Computed values

| compound | symmetry | system | method | result |
|---|---|---|---|---|
| GaScO3 | R32 | - | MACE-MPA-0 (machine-learned potential) | average volume per atom 11.0 Å^3/atom |
| RuCuAl | I4mm | - | PET-OMAD-S (machine-learned potential) | elastic stiffness coefficient c44 108.1 GPa; Poisson's ratio (Hill) 0.360 |
| HfVSi4 | Amm2 | +6.75% shear strain between [100] and [010] | revPBE | mean density of states in a window of roughly ±0.2 eV centred on EF 0.555 states/eV per atom |
| ordered Mg0.5Hg0.5Te5 | C2/m | - | r2SCAN+D3(BJ) | mean density of states in a window of roughly ±0.4 eV centred on EF 0.288 states/eV per atom |